Simulation summary

| Crystal | Case | Theory | Remark | Segregation energy from a substitutional site in bulk Rh (negative if bound) [eV] |
|---|---|---|---|---|
| F at the Σ7 (321)[-111] symmetric tilt grain boundary in fcc Rh | substituting for Rh 1.8 Å from the boundary plane, one solute atom per 0.81 nm² | r2SCAN meta-GGA | this method missed its lab check | -1.00 |